K₃ReH₆ (Fm-3m)
functional: a test of r2SCAN's magnetic order (no splitting calculated)
mean AM spin splitting at the HSE06 level: 0.000 eV

V₂SbO₆ (P4₂/mnm)
functional: a study of an altermagnet's splitting in HSE06 (with r2SCAN+U's k-mesh correction)
remark: from a coarse k-mesh
mean AM spin splitting at the HSE06 level: 0.020 eV

perovskite CaRhO₃
functional: a test of r2SCAN's magnetic order (no splitting calculated)
mean AM spin splitting at the HSE06 level: 0.000 eV

Cs₂KMoF₆ (Fm-3m)
functional: a test of r2SCAN's magnetic order (no splitting calculated)
mean AM spin splitting at the HSE06 level: 0.000 eV

Ni2CoF6 (P42/mnm)
functional: a study of an altermagnet's splitting in HSE06 (with r2SCAN+U's k-mesh correction)
remark: from a coarse k-mesh
mean AM spin splitting at the HSE06 level: 0.037 eV

CoO (P63/mmc)
functional: a study of an altermagnet's splitting in HSE06 (with r2SCAN+U+rVV10's k-mesh correction)
mean AM spin splitting at the HSE06 level: 0.068 eV

Cu₂CrO₅ (I4₁/a)
functional: a study of an altermagnet's splitting in HSE06 (with r2SCAN+U's k-mesh correction)
mean AM spin splitting at the HSE06 level: 0.106 eV

CdFeVO₅ (C2/c)
functional: a study of an altermagnet's splitting in HSE06 (with r2SCAN+U's k-mesh correction)
mean AM spin splitting at the HSE06 level: 0.067 eV

NaYMn₂O₆ (R32)
functional: a study of an altermagnet's splitting in HSE06 (with r2SCAN's k-mesh correction)
remark: from a coarse k-mesh
mean AM spin splitting at the HSE06 level: 0.031 eV

Cs₂Cu₄ClF₁₁ (C2)
functional: a study of an altermagnet's splitting in HSE06 (with r2SCAN's k-mesh correction)
remark: from a coarse k-mesh
mean AM spin splitting at the HSE06 level: 0.053 eV

NiRhVO5 (C2/c)
functional: a study of an altermagnet's splitting in HSE06 (with r2SCAN+U's k-mesh correction)
mean AM spin splitting at the HSE06 level: 0.069 eV

KCoPO₄·H₂O (Pc)
functional: a test of r2SCAN+U's magnetic order (no splitting calculated)
mean AM spin splitting at the HSE06 level: 0.000 eV